Calculated properties

| Formula | Symmetry | Method | Surface energy [J/m²] |
|---|---|---|---|
| Sc2Cu4Dy2Na2S9 (101) | C2/m, no. 12 | DFT-r2SCAN | 0.62 |